## P2O3 in R3m
rVV10 results
ΔEf: -1.56 eV per atom
observed: P4O6 (P21/m): formation enthalpy -1640.1 kJ/mol (298 K)

## SrGeBr₆ in R3̄m
r2SCANh results
computed minimum direct band gap: 1.597 eV

## CdS in P3m1
evGW0@r2SCAN results
computed minimum direct band gap: 2.207 eV
observed: CdS (wurtzite, P63mc): band gap 2.5 eV

## Ag₇In in Fm3̄m
vdW-DF-C09 results
remark: doubtful: the k-mesh, or the interpolation on it, may be too coarse
electronic density of states near the Fermi level (within about 0.2 eV): 0.197 states/eV per atom